First-principles data

Formula; Symmetry; Method; Real relative permittivity (n² − k²) at 633 nm; Im(ε) at 633 nm
YbPdSb; Pnma, No. 62; DFT (r2SCAN); 4.9; 9.7
ZrNi3; R-3m; DFT (r2SCAN); 10; 36